DFT results

B2GP-PLYP-D3(BJ)//ωB97X-D3(BJ) run on electron-induced fragmentation of a free Co(OAc) molecule into a singly charged cobalt cation, neutral OAc and 2 outgoing electrons (remark: not checked against measurements; spin-contaminated; an electronic state is unsure) finished: minimum energy thermochemically required for the reaction at 0 K = 10.71 eV
r²SCAN-D4//ωB97X-D3(BJ) run on the gas-phase dissociative ionization e⁻ + CrO2Br → CrO2 + Br⁺ + 2 e⁻ (remark: not checked against measurements) finished: minimum energy thermochemically required for the reaction at 0 K = 15.31 eV
r²SCAN-D4//ωB97X-D3(BJ) run on gas-phase dissociative electron attachment e⁻ + HfCl2(NMe2)2 → HfCl(NMe2)2 + Cl⁻ (remark: not checked against measurements) finished: minimum energy thermochemically required for the reaction at 0 K = 1.89 eV
PBE0-D3(BJ)//ωB97X-D3(BJ) run on the gas-phase dissociative electron attachment e⁻ + SiMe3(OAc) → SiMe2(OAc) + CH3⁻ (remark: not checked against measurements) finished: minimum energy thermochemically required for the reaction at 0 K = 3.88 eV